{"formula": "Cl_O in low-density a-InGaZnO4 (4.75 g/cm³)", "case": "at an O site originally bonded to Ga at 1.80 Å, Zn at 1.91 Å, Zn at 2.10 Å", "xc": "r2SCAN", "remark": "a learned potential made the glass; not checked against measurements; one site in one model", "reaction energy of filling the O vacancy (negative if favourable) (from ½Cl2, charge 0 when empty and +1 when filled, Fermi level at the conduction band minimum) [eV]": -2.48, "reaction energy of filling the O vacancy (negative if favourable) (from ½Cl2, charge +2 when empty and +1 when filled, Fermi level at the conduction band minimum) [eV]": -4.07}